| crystal | symmetry | functional | result |
|---|---|---|---|
| ordered Zr0.5Ti0.5Ir | P4/mmm | r2SCAN | net magnetization 0.025 T; spin polarization ratio at the Fermi level 9 % |
| Ga2Au4CuLa | R-3m | r2SCAN | nearest-neighbour bond length d(Au–Ga) 2.64 Å; nearest-neighbour bond length d(Cu–Au) 2.66 Å; nearest-neighbour bond length d(La–Au) 3.15 Å |
| PaTl2Br4F2 | C2/m | r²SCAN+rVV10 | nearest-neighbour bond length d(Pa–F) 2.09 Å; nearest-neighbour bond length d(Pa–Br) 2.85 Å; nearest-neighbour bond length d(Tl–F) 2.96 Å |
| CoBa2O4 | P2_1/c | r²SCAN+U | mean atoms-in-molecules (AIM) charge on Ba 1.60 e; mean atoms-in-molecules (AIM) charge on Co 1.66 e; mean atoms-in-molecules (AIM) charge on O -1.21 e |
| VKCl4 | I4_1/amd | r²SCAN+U+rVV10 | electron effective mass m* 4.60 m_e |
| NbRbH2Cl8 | P-1 | r²SCAN+rVV10 | Nb quadrupolar coupling constant CQ (absolute value) 10.2 MHz; highest-frequency Nb NQR line 1.56 MHz; Vzz at the H nucleus 2.16 ×10²¹ V/m²; asymmetry parameter η of the H EFG tensor 0.01; H quadrupolar coupling constant CQ (absolute value) 0.149 MHz; highest-frequency H NQR line 0.112 MHz |
| CaLaRhPd | Amm2 | r2SCAN | Pd quadrupolar coupling constant CQ (absolute value) 103 MHz; highest-frequency Pd NQR line 27.5 MHz |
| RhMgSr2O5 | Cmc2_1 | r2SCAN | mh* (∥ a) 2.0 m_e; hole effective mass along b 11 m_e; hole effective mass along the c axis 17 m_e |